DFT results

r2SCAN run on chalcopyrite silver aluminum telluride, Cl_Te, 1 in 16 finished: substitutional energy = 0.80 eV